DFT results

Compound  Symmetry  System  Method  Remark  Result
oxidative attack of H$_2$O$_2$ on the Si–Si bond of SiF$_3$–SiH$_2$SiH$_3$ (a cluster representing silicon) in water  -  with 3 extra water molecules treated explicitly, 1 mol L⁻¹ etchant, oxidation via a multistep mechanism  ωB97M-V/C-PCM//B3LYP-D4  this method missed its lab check  Gibbs energy of the reactant complex relative to the separated reactants (25 °C) 26.7 kJ/mol; Gibbs energy of the first transition state relative to the separated reactants (Si-O forms, 25 °C) 33.8 kJ/mol; Gibbs energy of the first intermediate relative to the separated reactants (adduct, 25 °C) 27.1 kJ/mol; Gibbs energy of the second intermediate relative to the separated reactants (adduct, 25 °C) 42.6 kJ/mol; Gibbs energy of the third transition state relative to the separated reactants (Si-O forms, Si-Si breaks, O-O breaks and H transfer, 25 °C) 68.8 kJ/mol; Gibbs energy of the product complex relative to the separated reactants (25 °C) -502.8 kJ/mol
Si0.5Ge0.5(100)-(2×1), with one Cl on each dimer atom  -  one impact of a neutral 25 eV Xe atom, incident along the normal, aimed at a point 0.1 Å from the highest Si atom, on a line that passes 0.64 Å from Cl 1.9 Å above the top and 0.10 Å from Si at the top, slab at 0 K  r²SCAN+rVV10 on r²SCAN geometries  not checked against measurements; one trajectory, not a mean  lasting energy change (of the relaxed slab and whatever left it, at rest, over the untouched slab and the free projectile) 5.72 eV
θ-Al$_2$O$_3$  C2/m  $\mathrm{V_{O}}$-mediated $\mathrm{S_{O}}$ diffusion, path: the lowest for long-range travel along one line, charge 0  DD-r²SCAN  not checked against measurements  lowest principal value of the saddle's elastic dipole less the ground state's orientation average (positive if it expands the crystal) 0.6 eV; middle principal value of the saddle's elastic dipole less the ground state's orientation average (positive if it expands the crystal) 6.5 eV; highest principal value of the saddle's elastic dipole less the ground state's orientation average (positive if it expands the crystal) 14.8 eV
reaction RhCp(CO)2* → RhCp(CO)* + CO* on Rh(211) precovered with 11.2 H per nm²  -  periodic surface cell of 1.78 square nanometres  harmonic transition-state theory on optB88-vdW//rev-vdW-DF2  the same calculation in rev-vdW-DF2 missed its lab check on clean surfaces' barriers; an adsorbate's ring lies on the surface, and has nearly left its metal; may be too fast, as any rise to the separated fragments isn't counted  log10 of the forward rate constant in s⁻¹ (200 °C) 11.0; log10 of the forward rate constant in s⁻¹ (300 °C) 11.4; log10 of the forward rate constant in s⁻¹ (400 °C) 11.7
outward diffusion of O at the Sc-terminated ScSi(010) surface  -  axes c < a < b, the most weakly bound atom of an adsorbed layer of 10.3 O atoms/nm² (6 per cell), with the others left on the surface, from its most stable site 2.15 to 4.3 Å deep to that up to 2.15 Å deep  r²SCAN+rVV10 on rescaled rev-vdW-DF2 geometries  not checked against measurements; a whole plane shifted sideways, so it may depend on the slab's size; the saddle leads to a state with a displaced host atom  overall barrier (without zero-point energy) 0.92 eV
solid Fe(C20H28) (C20H28 has SMILES CC(C)(C)C([c-]1cccc1)C([c-]1cccc1)C(C)(C)C)  -  molecular crystal, space group C2, 3 formula units per primitive cell, an ordered model of a disordered crystal  r²SCAN-D4//rev-vdW-DF2  the same calculation in rev-vdW-DF2 missed its lab check on differences between like compounds  static sublimation energy (no vibrations) 99.4 kJ/mol; sublimation enthalpy at 298 K (estimated as the static energy minus 2RT) 94.4 kJ/mol; D4 dispersion part of the static sublimation energy 70.3 kJ/mol
amorphous Ga-Zn oxide (Ga:Zn = 2:1)  -  Ga atom (bonded to 4 O; 3.68 Å from the defect) at an O vacancy (charge 0; the missing O was bonded to 2 Ga and 1 Zn; nearest metals Ga at 1.5 Å, Ga at 1.6 Å, Zn at 2.4 Å, Zn at 3.1 Å and Ga at 3.2 Å)  LAK on r²SCAN geometries  such values missed their lab check; a learned potential made the glass  quadrupole coupling C_Q of ⁷¹Ga -15.1 MHz
AlN with dual cation substitution by Zn (16.7%) and Ti (16.7%) in the layered-hexagonal (h-BN-type) phase, layers held planar  -  wz (0001) in-plane lattice, ε$_∥$ = -1%, 1 SQS, Al$_{32}$Zn$_8$Ti$_8$N$_{48}$  r²SCAN+rVV10  -  effective coordination number of Al 3.4; mean bond length of Al 1.808 Å; effective coordination number of Zn 3.3; mean bond length of Zn 1.899 Å; effective coordination number of Ti 3.7; mean bond length of Ti 1.875 Å